LDA run on cubic indium (111) (Im-3m, No. 229), d_slab = 4.3 Å (remark: doubtful: it includes the strain energy of another functional's geometry) finished: γ_surf = 0.65 J/m^2; vs experiment: In (I4/mmm): mean surface energy 0.63 J/m² (generally measured just below the melting point)